DFT results

| compound | symmetry | case | theory | lattice thermal conductivity [W/(m K)] | isotopically pure lattice thermal conductivity [W/(m K)] | lattice thermal conductivity in 100 nm grains [W/(m K)] | lattice thermal diffusivity [mm²/s] | isochoric heat capacity [MJ/(m³ K)] | heat capacity weighted anharmonic linewidth percent of frequency |
|---|---|---|---|---|---|---|---|---|---|
| Ga2Mg2Se4S | P-3m1, No. 164 | at 600 K | r2SCAN+rVV10 | 2.2 | 2.2 | 1.8 | 1.2 | 1.81 | 6.0 |